DFT results

According to PET-MAD-S 1.6 (machine-learned potential), In5GaN6 (C222) has an arithmetic mean of the Voigt and Reuss shear moduli of 60.74 GPa, a polycrystalline Young's modulus (Hill) of 160.0 GPa, a ν_VRH of 0.317, a Vickers hardness (empirical model) of 9.171 GPa, a longitudinal wave velocity of the polycrystalline aggregate of 5.775 km s⁻¹ and a polycrystalline transverse sound velocity of 2.988 km s⁻¹. According to MACE-MPA-0 (machine-learned potential), Na2ZnSiSe2S2 (C2) has an arithmetic mean of the Voigt and Reuss shear moduli of 13.25 GPa, a polycrystalline Young's modulus (Hill) of 34.51 GPa, a ν_VRH of 0.302, a longitudinal wave velocity of the polycrystalline aggregate of 3.854 km s⁻¹, a polycrystalline transverse sound velocity of 2.053 km s⁻¹ and a Debye characteristic temperature from elastic data of 237.2 K. According to MACE-MPA-0 (machine-learned potential), YZrZn6 (P-6m2) has an arithmetic mean of the Voigt and Reuss shear moduli of 30.66 GPa, a polycrystalline Young's modulus (Hill) of 80.96 GPa, an elastic constant C11 of 101.2 GPa, an elastic constant C12 of 63.28 GPa, an elastic constant C13 of 49.97 GPa and an elastic constant C33 of 152.2 GPa. At the DFT (LDA) level, CsKTe (R-3m) shows an arithmetic mean of the Voigt and Reuss shear moduli of 5.08 GPa, a polycrystalline Young's modulus (Hill) of 13.58 GPa, an elastic constant C11 of 19.64 GPa, an elastic constant C12 of 9.77 GPa and an elastic constant C13 of 11.08 GPa. According to DFT-PBEsol, BaSr3Ca4Sb4 (Amm2) has an arithmetic mean of the Voigt and Reuss shear moduli of 24.23 GPa, a polycrystalline Young's modulus (Hill) of 58.73 GPa, a Γ-point frequency of the computational cell's topmost phonon branch of 227.3 cm^-1, a mixing enthalpy with respect to I4/mmm SrCaSb and I4/mmm BaCaSb of 4.249 meV atom⁻¹, a ν_VRH of 0.212 and a longitudinal wave velocity of the polycrystalline aggregate of 3.945 km s⁻¹. At the SevenNet-0 (machine-learned potential) level, ordered KAl0.5In0.5O2 (P2/m) shows an arithmetic mean of the Voigt and Reuss shear moduli of 50.79 GPa, a polycrystalline Young's modulus (Hill) of 130.6 GPa, a ν_VRH of 0.285, a longitudinal wave velocity of the polycrystalline aggregate of 6.181 km s⁻¹, a polycrystalline transverse sound velocity of 3.388 km s⁻¹ and a Debye characteristic temperature from elastic data of 474.4 K. According to PET-OMAD-S (machine-learned potential), ordered Ba0.5Sr0.5CdZn (P-3m1) has an arithmetic mean of the Voigt and Reuss shear moduli of 13.22 GPa, a polycrystalline Young's modulus (Hill) of 34.95 GPa, an elastic constant C11 of 61.54 GPa, an elastic constant C12 of 26.12 GPa, an elastic constant C13 of 24.88 GPa and an elastic constant C33 of 34.49 GPa. According to MACE-MPA-0 (machine-learned potential), MgPb2SnSeS3 (Pm) has an arithmetic mean of the Voigt and Reuss shear moduli of 18.22 GPa, a polycrystalline Young's modulus (Hill) of 47.63 GPa, a Γ-point frequency of the computational cell's topmost phonon branch of 238.8 cm^-1, a mixing enthalpy with respect to P2/m MgPb2SnS4 and P2/m MgPb2SnSe4 of -1.56 meV atom⁻¹, a ν_VRH of 0.307 and a longitudinal wave velocity of the polycrystalline aggregate of 3.315 km s⁻¹. According to PET-OMat-S (machine-learned potential), AgAlSn (F-43m) has an arithmetic mean of the Voigt and Reuss shear moduli of 8.11 GPa, a polycrystalline Young's modulus (Hill) of 23.33 GPa, an elastic constant C11 of 72.05 GPa, an elastic constant C12 of 59.47 GPa, an elastic constant C44 of 9.61 GPa and a ν_VRH of 0.439. At the SevenNet-l3i5 (machine-learned potential) level, Pb2Ti3O8 (C2/m) shows an arithmetic mean of the Voigt and Reuss shear moduli of 31.51 GPa, a polycrystalline Young's modulus (Hill) of 83.34 GPa, a ν_VRH of 0.322, a longitudinal wave velocity of the polycrystalline aggregate of 4.413 km s⁻¹, a polycrystalline transverse sound velocity of 2.260 km s⁻¹ and a Debye characteristic temperature from elastic data of 311.2 K. According to rigid-ion Morse (force field), ZnSiO3 (Amm2) has an arithmetic mean of the Voigt and Reuss shear moduli of 55.49 GPa, a polycrystalline Young's modulus (Hill) of 143.6 GPa, a ν_VRH of 0.294, a longitudinal wave velocity of the polycrystalline aggregate of 7.155 km s⁻¹, a polycrystalline transverse sound velocity of 3.867 km s⁻¹ and a Debye characteristic temperature from elastic data of 551.3 K. At the PET-OMat-S (machine-learned potential) level, ordered Mg0.5Zn0.5GeAs2 (Pc) shows an arithmetic mean of the Voigt and Reuss shear moduli of 28.98 GPa, a polycrystalline Young's modulus (Hill) of 73.56 GPa, a Γ-point frequency of the computational cell's topmost phonon branch of 292.5 cm^-1, a mixing enthalpy with respect to Pna21 ZnGeAs2 and Pna21 MgGeAs2 of 6.474 meV atom⁻¹, a ν_VRH of 0.269 and a longitudinal wave velocity of the polycrystalline aggregate of 4.511 km s⁻¹.